First-principles data

## H-transfer step from adsorbed CH3C(O)CHC(CH2)O to the Rh(111) surface, CH3C(O)CHC(CH2)O* → CH2C(O)CHC(CH2)O* + H*
RPBE//rev-vdW-DF2 results
remark: not checked against measurements
reaction energy relative to isolated adsorbed species, without coadsorbate interactions: -0.12 eV

## elementary step IrI3* → IrI2* + I* at the Al/Ir-terminated (110) surface of IrAl
optB88-vdW//rev-vdW-DF2 results
remark: this method puts whole depositions too far uphill
reaction energy relative to isolated adsorbed species, without coadsorbate interactions: -0.41 eV

## SiI3CH2CHCH2* → SiI2CH2CHCH2* + I* step on the Ni-terminated δ-Ni2Si(100) slab (axes b < a < c)
r²SCAN+rVV10//rev-vdW-DF2 results
remark: not checked against measurements
reaction energy relative to isolated adsorbed species, without coadsorbate interactions: -2.55 eV

## fragmentation of adsorbed Ta(CO)2 into Ta(CO) and CO adspecies on Si-terminated TaSi2(10-12)
RPBE//rev-vdW-DF2 results
remark: this method puts whole depositions too far uphill; the surface itself rearranges
reaction energy relative to isolated adsorbed species, without coadsorbate interactions: 0.23 eV

## the reaction SiH3SiH2* → SiH3* + SiH2* on Si-terminated NbSi2(10-12)
optB88-vdW//rev-vdW-DF2 results
remark: not checked against measurements
reaction energy relative to isolated adsorbed species, without coadsorbate interactions: -0.48 eV

## H-transfer step from adsorbed IrH(PF3)3 to the Ir(111) surface, IrH(PF3)3* → Ir(PF3)3* + H*
RPBE//rev-vdW-DF2 results
remark: this method puts whole depositions too far uphill
reaction energy relative to isolated adsorbed species, without coadsorbate interactions: -0.40 eV

## amorphous SiO2 surface with an OH density of 4.1 nm⁻², reaction O-H* + Hf(MeCp)2Me2 → O-Hf(MeCp)2Me* + CH4 (Hf(MeCp)2Me2 = dimethylbis(methylcyclopentadienyl)hafnium) at a full inhibitor layer of acetic acid (bound by AcOH + OH* → C2H3O2* + H2O; 3.4 per nm²), less one molecule per cell,, in-plane cell area 1.45 nm²
optB88-vdW//r²SCAN+rVV10 results
remark: not checked against measurements; one patch of a glass that a learned potential made; the slab has a lower form
energy change of reaction from isolated reactants to adsorbed products: -2.71 eV

## amorphous Al2O3 surface with an OH density of 7.2 nm⁻², reaction O-H* + HfCpCl3 → O-Hf(C5H5)Cl2* + HCl (HfCpCl3 = trichloro(cyclopentadienyl)hafnium), in-plane cell area 1.11 nm²
rev-vdW-DF2//r²SCAN+rVV10 results
remark: not checked against measurements; one patch of a glass that a learned potential made; other bonds change too; the slab has a lower form
energy change of reaction from isolated reactants to adsorbed products: -1.04 eV
reaction energy from the separated reactants to the separated products: -0.56 eV
byproduct desorption energy, E_des: 0.48 eV

## reaction MoH((CH3)3CN)2Cl* + H* → Mo((CH3)3CN)2Cl* + H2* on Mo(110)
RPBE//rev-vdW-DF2 results
remark: this method puts whole depositions too far uphill; a ligand is bound by another atom than usual
reaction energy relative to isolated adsorbed species, without coadsorbate interactions: 1.05 eV

## reaction Pt(MeCp)* + H* → Pt* + MeCpH* on Pt(111), MeCpH: 1-methylcyclopentadiene
optB88-vdW//rev-vdW-DF2 results
remark: this method puts whole depositions too far uphill
reaction energy relative to isolated adsorbed species, without coadsorbate interactions: 0.31 eV

## the reaction SiF* → F* + Si* on Si-terminated Mo5Si3(110)
RPBE//rev-vdW-DF2 results
remark: not checked against measurements
reaction energy relative to isolated adsorbed species, without coadsorbate interactions: 0.45 eV

## surface reaction cyclo[CH(O)CHCHCHCHCH](ads) → C6H6(ads) + O(ads) on Ru(10-11)
optB88-vdW//rev-vdW-DF2 results
remark: not checked against measurements
reaction energy relative to isolated adsorbed species, without coadsorbate interactions: -1.09 eV

## non-crystalline SiBCN with 8 atom % H (represented by Si28B24N54C8H10), reaction Si-C + NH3 → Si-NH2 + H-C of one molecule with one Si-C bond, lowest of all such bonds tested
rev-vdW-DF2 on r²SCAN+rVV10 geometries results
remark: the same calculation in r2SCAN+rVV10 missed its lab check on reaction energies; the glass is a bond-switching model; this glass's gap and easiest reactions may be those of defects; the attacked bond doesn't fully break
product-state energy with the free molecule plus empty glass as the zero of energy (negative = more stable): -2.43 eV

## Si(110):H with one Si–H bond per top-layer atom, reaction Si-H* + AsH3 → Si-AsH2* + H2, in-plane cell area 1.25 nm²
r²SCAN+rVV10 results
remark: not checked against measurements
energy change of reaction from isolated reactants to adsorbed products: -0.39 eV
reaction energy from the separated reactants to the separated products: -0.36 eV
byproduct desorption energy, E_des: 0.04 eV

## the reaction MoOCl3* → MoCl3* + O* on Si-terminated tetragonal MoSi2(112)
optB88-vdW//rev-vdW-DF2 results
remark: this method puts whole depositions too far uphill
reaction energy relative to isolated adsorbed species, without coadsorbate interactions: -1.10 eV

## the reaction Ta(N(CH3)2)(NH3)* → Ta(N(CH3)2)* + NH3* on N-terminated ε-TaN(10-11)
optB88-vdW//rev-vdW-DF2 results
remark: this method puts whole depositions too far uphill
reaction energy relative to isolated adsorbed species, without coadsorbate interactions: -0.31 eV

## H-covered Si0.75Ge0.25(001)-2×1, coherently strained to Si (−1.0% in-plane strain), reaction H* + H* → H2(g) (recombinative desorption) at the two atoms of one dimer (Ge-H and Ge-H), in-plane supercell area 2.36 nm²
rev-vdW-DF2//r²SCAN+rVV10 results
remark: not checked against measurements; one random arrangement of the alloy
E_rxn to fully separated products: 1.11 eV
reaction energy with products still adsorbed: 1.05 eV
E_des (product): 0.07 eV

## H-covered Si(001)-2×1, with its top two layers of Ge, reaction H* + H* → H2(g) (recombinative desorption; both atoms leave one Ge atom) with both atoms from the first of two neighbouring top atoms that aren't dimerised (GeH-H and GeH-H), in-plane supercell area 2.36 nm²
RPBE//r²SCAN+rVV10 results
remark: not checked against measurements
E_rxn to fully separated products: 0.36 eV
reaction energy with products still adsorbed: 0.85 eV

## CH3CH(CH2)CH3 ligand loss from Al(CH3CH(CH2)CH3)(Me-amd)* to give Al(Me-amd)* and CH3CH(CH2)CH3* on the Al/Co termination of CoAl(110), Me-amd: N,N'-dimethylacetamidinate
r²SCAN+rVV10//rev-vdW-DF2 results
remark: this method puts whole depositions too far uphill; the slab's lower magnetic state isn't used
reaction energy relative to isolated adsorbed species, without coadsorbate interactions: -0.29 eV

## O-transfer step from adsorbed CHCHCCHO to the Cu(111) surface, CHCHCCHO* → CHCHCCH* + O*
rev-vdW-DF2 results
remark: not checked against measurements
reaction energy relative to isolated adsorbed species, without coadsorbate interactions: 0.90 eV

## SiHCl(a) → SiH(a) + Cl(a) on the Si-terminated (111) face of TiSi2, Strukturbericht C54
r²SCAN+rVV10//rev-vdW-DF2 results
remark: not checked against measurements
reaction energy relative to isolated adsorbed species, without coadsorbate interactions: 0.23 eV

## the reaction Cu(Me-amd)* → Cu* + Me-amd* on Al-terminated θ-CuAl2(001), Me-amd: N,N'-dimethylacetamidinate
rev-vdW-DF2 results
remark: this method puts whole depositions too far uphill; the surface itself rearranges
reaction energy relative to isolated adsorbed species, without coadsorbate interactions: -0.30 eV

## the reaction Al(N(CH3)2)(Cp)* → Al(N(CH3)2)* + (Cp)* on Al/Rh-terminated RhAl(110)
r²SCAN+rVV10//rev-vdW-DF2 results
remark: this method puts whole depositions too far uphill
reaction energy relative to isolated adsorbed species, without coadsorbate interactions: -0.26 eV

## H-transfer step from adsorbed SiH2Br to the W(110) surface, SiH2Br* → SiHBr* + H*
optB88-vdW//rev-vdW-DF2 results
remark: not checked against measurements
reaction energy relative to isolated adsorbed species, without coadsorbate interactions: -0.39 eV

## a-Si4O5N2, reaction Si-N + H2O → Si-OH + H-N of one molecule with one Si-N bond, one representative 1.76 Å bond, attacked Si coordinated by 3 O and 1 N, leaving N by 3 Si at 111° and 119° to that bond
r²SCAN+rVV10 results
remark: this method missed its lab check on reaction energies; a learned potential made the glass
product-state energy with the free molecule plus empty glass as the zero of energy (negative = more stable): 0.38 eV

## reaction Al(EtCp)(CH3)2* → Al(EtCp)(CH3)* + CH3* on Al/Ni-terminated NiAl(110)
optB88-vdW//rev-vdW-DF2 results
remark: this method puts whole depositions too far uphill
reaction energy relative to isolated adsorbed species, without coadsorbate interactions: -0.10 eV

## CH3C(CH3)N(ads) → CH3C(CH2)N(ads) + H(ads) on Al-terminated Al3Ta(110)
RPBE//rev-vdW-DF2 results
remark: not checked against measurements
reaction energy relative to isolated adsorbed species, without coadsorbate interactions: 1.05 eV

## dissociation of MoO2(NH2)Br2* into MoO2Br2* and NH2* on Mo/N-terminated β-Mo2N(001)
optB88-vdW//rev-vdW-DF2 results
remark: this method puts whole depositions too far uphill
reaction energy relative to isolated adsorbed species, without coadsorbate interactions: -0.65 eV

## CH2C(CH2)C(CH2)CH2(ads) → CH2C(CH)C(CH2)CH2(ads) + H(ads) on Al-terminated RuAl(100)
optB88-vdW//rev-vdW-DF2 results
remark: not checked against measurements
reaction energy relative to isolated adsorbed species, without coadsorbate interactions: 1.24 eV

## a-Si3N4 with 4.3 NH2/nm² and 4.3 NH/nm², reaction N-H* + HBpin → N-B(pin)* + H2 (HBpin = pinacolborane), in-plane cell area 1.16 nm²
ωB97M-V//r²SCAN+rVV10 results
remark: not checked against measurements; its edge-sharing tetrahedra may be unusually reactive; one patch of a glass that a learned potential made; the slab has a lower form
energy change of reaction from isolated reactants to adsorbed products: -1.24 eV
reaction energy from the separated reactants to the separated products: -1.16 eV
ΔE_rxn (separated reactants → separated products, surface annealed): -1.26 eV
byproduct desorption energy, E_des: 0.07 eV

## bond scission step c-[C(CH2)CHCHCHCH]* → c-[C(CH2)CCHCHCH]* + H* on the Sc/Si termination of ScSi(010) (lattice constants c < a < b)
r²SCAN+rVV10//rev-vdW-DF2 results
remark: not checked against measurements
reaction energy relative to isolated adsorbed species, without coadsorbate interactions: 0.55 eV

## BPSG with an atomic ratio B:P:Si = 3:2:14 (modeled as Si28B6P4O75), reaction Si-O + NH3 → Si-NH2 + H-O of one molecule with one Si-O bond, attack at the Si of one SiO4 unit, 1.61 Å bond taken as typical, leaving O shared by 2 Si with a bridging angle of 150°
r²SCAN on r²SCAN+rVV10 geometries results
remark: the same calculation in r2SCAN+rVV10 missed its lab check on reaction energies; the glass is a bond-switching model
product-state energy with the free molecule plus empty glass as the zero of energy (negative = more stable): 1.14 eV